With HSE06, we obtain for the W-Pd-Ni compound WPdNi (Cmcm, No. 63) (remark: without LO-TO splitting) a maximum zone-center phonon frequency (no LO-TO splitting) of 281 cm-1.

With r2SCAN, we obtain for hafnium zirconium tantalum germanide (HfZrTa2Ge2) (I4mm, No. 107) (-0.5% uniaxial strain along [110]) a DOS within ~0.2 eV of EF of 0.400 states/eV per atom, an E_strain of 0.449 meV per atom and a uniaxial stress (+ tensile, − compressive) of -1.680 GPa.

Calculations on lithium titanium sulfide (Li4TiS4) (I-42m, No. 121) with HSE06 yield a density of 1.833 g/cm3, an average distance from each atom to its closest neighbor of 2.348 Å, an a-axis length of 5.856 Å, a cell length c of 10.77 Å and an average Ti-site bond length (4 nearest neighbors) of 2.239 Å.

With MACE-MPA-0 (machine-learned potential), we obtain for cobalt palladium boride (CoPdB2) (Amm2, No. 38) an atomic volume of 9.2 Å^3/atom.

Calculations on the La-Ag-Cu-Al compound LaAgCuAl3 (P-6m2, No. 187) (on the lattice of LaAgCuZn3) with r2SCAN yield an electrical resistivity at 300 K of 14.9 μΩ·cm.

Calculations on Ca2Zn3O5 (R-3m) with PET-MAD-S 1.6 (machine-learned potential) yield a shear modulus (VRH average) of 51.51 GPa, a VRH-averaged elastic modulus E of 138.0 GPa, a C11 of 224.6 GPa, a C12 of 117.1 GPa, a C13 of 87.20 GPa and a C33 of 254.2 GPa.

Calculations on cobalt aluminum germanide (Co4Al3Ge) (P4/mmm, No. 123) (-3% biaxial strain in the (001) plane) with HISS (remark: doubtful) yield an atomic volume of 11.1 Å^3/atom.

Calculations on potassium silver zirconium selenide (KAg3ZrSe4) (P-43m, No. 215) with PBEsol yield a static dielectric constant κ of 6.7.

Calculations on indium aluminum antimonide (In2Al5Sb7) (R3m, No. 160) with GAM yield a calculated Eg^dir of 0.300 eV.

Calculations on the Nb-Co-Sn compound NbCo2Sn (Fm-3m, No. 225) with r2SCAN (remark: without LO-TO splitting) yield a maximum zone-center phonon frequency (no LO-TO splitting) of 205 cm-1.

With PBEsol, we obtain for CuNi4Zn5 (P4/mmm) a C33 of 188.3 GPa, a C44 of 116.0 GPa, a Poisson's ratio (Voigt–Reuss–Hill average) of 0.323, a polycrystalline longitudinal sound velocity of 5.313 km/s, a polycrystalline shear wave velocity of 2.714 km/s and a ΘD (elastic) of 399.5 K.

Calculations on magnesium cadmium oxide (MgCd7O8) (P3m1, No. 156) with r2SCAN yield a density of 6.235 g/cm3, an average distance from each atom to its closest neighbor of 2.119 Å, an a-axis length of 7.183 Å, a cell length c of 5.599 Å and an average O-site bond length (4 nearest neighbors) of 2.171 Å.

Calculations on TiNb2 (Cmmm) with PET-OMat-S (machine-learned potential) yield a formation energy per atom of 0.04 eV/atom.

With r2SCAN, we obtain for Cd1 Lu2 O6 Si1 (R-3, No. 148) a me* of 0.40 m_e.

Calculations on Hg1 S1 Te1 Zn1 (R3m, No. 160) with Stillinger-Weber (force field) yield a lowest optical-branch frequency at the BZ center (negative for an imaginary mode) of 36.27 cm-1.

Calculations on spinel CdIn2O4 (Fd-3m) with HSE06 yield a calculated Eg^dir of 2.623 eV.